Calculated properties

| formula | space group | system | theory | remark | result | experiment |
|---|---|---|---|---|---|---|
| SrHfO₃ (strontium hafnium oxide) | Imma, no. 74 | -0.5% [100] uniaxial strain | DFT (PBEsol) | - | min. optical phonon freq. at Γ (imag. as negative) 77.15 cm-1; relative permittivity εr (electronic contribution, averaged over directions) 4.436; static refractive index n(0) averaged over directions 2.106 | - |
| C7 Ge1 | P4̄3m, no. 215 | +0.5% equibiaxial strain in (001) | DFT (PBEsol) | - | hole effective mass (harmonic mean over directions) 0.343 m₀; strain energy 0.816 meV atom⁻¹; mean in-plane stress (negative in compression) 3.842 GPa | - |
| Ti2ZrS3Se3 | P3m1 | +1.5% uniaxial strain along [1-100] | rev-vdW-DF2 | - | atomic volume 21.3 Å^3/atom | - |
| Ge1 Si1 | Imm2, no. 44 | - | GFN1-xTB (tight binding) | - | Voigt–Reuss–Hill shear modulus 39.06 GPa; Young's modulus (Voigt–Reuss–Hill average) 100.2 GPa | - |
| Sr3Hf2ZrO9 | P4/mmm | -1.5% biaxial strain in the (001) plane | DFT (PBEsol) | - | hole effective mass (harmonic mean over directions) 1.235 m₀; strain energy 8.744 meV atom⁻¹; mean in-plane stress (negative in compression) -6.676 GPa | - |
| Hf2 K1 Se6 Y1 | Amm2, no. 38 | - | DFT (PBE) | doubtful: it includes the strain energy of another functional's geometry | E_form -1.26 eV atom⁻¹ | - |
| Cl6 Cs1 Ge1 Na1 | F4̄3m, no. 216 | +1.6% (110) biaxial strain, out-of-plane dimension fixed | DFT (PBEsol) | - | ⟨dNN⟩ 2.512 angstrom; distance from cesium to the closest atom in its first coordination shell 3.610 angstrom; longest Cs–neighbour distance in the first coordination sphere 3.666 angstrom | - |
| NaVSeO4 | P-3m1 | - | PBE+U | - | atomic volume 13.8 Å^3/atom | - |
| Cd1 Ga2 Li2 Sn1 | R3m, no. 160 | - | MACE-MPA-0 (machine-learned potential) | - | bulk modulus 35 GPa | - |
| cubic perovskite CaNbO₃ | - | - | DFT (PBEsol) | - | ρ 4.765 g/cm³; ⟨dNN⟩ 2.155 angstrom; lattice parameter a 3.981 angstrom; mean Ca-site bond distance (CN = 12) 2.815 angstrom | - |
| Fe2P-type Pt₂Ge | P6̄2m, no. 189 | +1.5% [11̄00] uniaxial strain | DFT (PBEsol) | - | atomic volume 15.2 Å^3/atom | - |
| NiAl2 | P-3m1 | -2.4% uniaxial strain along [0001] | DFT (PBEsol) | - | lattice parameter a 2.798 angstrom; cell parameter along the c axis 5.902 angstrom; ρ 4.676 g/cm³; ⟨dNN⟩ 2.430 angstrom; distance from aluminum to the closest atom in its first coordination shell 2.430 angstrom; longest Al–neighbour distance in the first coordination sphere 2.430 angstrom | - |
| perovskite-type LaRh₃B | - | +1.5% [001] uniaxial strain | DFT (PBE) | - | mean density of states in a window of roughly ±0.2 eV centred on EF 0.724 states/eV per atom | - |
| TeI₂ (tellurium(II) iodide) | P4₂/mnm, no. 136 | - | r2SCAN+D3(BJ) | - | lattice parameter a 8.482 angstrom; cell parameter along the c axis 4.096 angstrom; ρ 4.299 g/cm³; ⟨dNN⟩ 2.987 angstrom | - |
| As5 Ga7 P2 | R3m, no. 160 | - | PET-OMAD-S (machine-learned potential) | - | bulk modulus 67 GPa | - |
| In1 Mn6 N2 Zn1 | P4/mmm, no. 123 | - | SevenNet-0 (machine-learned potential) | - | min. optical phonon freq. at Γ (imag. as negative) 69.72 cm-1 | - |
| trigonal elemental selenium | P3₂21, no. 154 | - | DFT (PBE) | doubtful: it relaxed to a cell whose proportions differ from the given one's by over 8% | elastic stiffness coefficient c33 69.54 GPa; elastic stiffness coefficient c44 11.23 GPa; VRH Poisson's ratio 0.212; polycrystalline P-wave velocity 1.971 km/s; isotropic aggregate VS 1.191 km/s; θD from the mean sound velocity 126.2 K | C33 = 74.1 GPa (hexagonal, single crystal, 300 K), C44 = 14.9 GPa (hexagonal, single crystal, 300 K), Poisson's ratio = 0.27 (trigonal, isotropic value calculated from elastic data), longitudinal speed of sound = 3350 m/s (293 K), Debye temperature = 152 K (calorimetric, limit T to 0 K); Se (amorphous): transverse speed of sound = 0.96 km/s (290 K) |
| Cd1 Mg2 O6 W1 | Imm2, no. 44 | - | DFT (PBEsol) | - | calculated energy band gap 1.78 eV | - |
| As4 Hf1 Mo1 | Cm, no. 8 | - | DFT (PBEsol) | - | atomic volume 17.9 Å^3/atom | - |
| Si4 Ta2 Ti1 W1 | Pmm2, no. 25 | - | LAK | - | mean density of states in a window of roughly ±0.2 eV centred on EF 0.396 states/eV per atom | - |
| Al2 Ga1 N4 Y1 | P3m1, no. 156 | - | PET-OMat-S (machine-learned potential) | - | E_form -1.08 eV atom⁻¹ | - |
| C15 MgZn2 | Fd-3m | - | WC | - | calculated energy band gap 0.00 eV | MgZn2 (phase not stated): band gap = 0 eV (metallic, no gap) |
| Li1 Na3 S4 | P6̄m2, no. 187 | -3% [0001] uniaxial strain | HSE06@PBE | - | calculated min. direct gap 2.372 eV | - |
| Co3 Pd2 | R3̄m, no. 166 | - | PET-OMat-S (machine-learned potential) | without LO-TO splitting | highest phonon wavenumber at q = 0 (without LO–TO splitting) 277 cm-1 | - |